Calculated properties

Q: What does SevenNet-l3i5 (machine-learned potential) give for GaInBi2 (R3m, No. 160) (remark: without LO-TO splitting)?
A: The highest zone-center phonon frequency is 143 cm⁻¹.

Q: What does MACE-MPA-0 (machine-learned potential) give for TiMnRu2 (P4/mmm, No. 123) (remark: without LO-TO splitting)?
A: The highest zone-center phonon frequency is 262 cm⁻¹.

Q: What does SevenNet-l3i5 (machine-learned potential) give for Sr2Ir3Ge (R-3m, No. 166) (remark: without LO-TO splitting)?
A: The highest zone-center phonon frequency is 169 cm⁻¹.

Task: estimate the MACE-MPA-0 (machine-learned potential) result for TiPdNiIn (F-43m, No. 216) (remark: without LO-TO splitting).
Answer: highest zone-center phonon frequency 169 cm⁻¹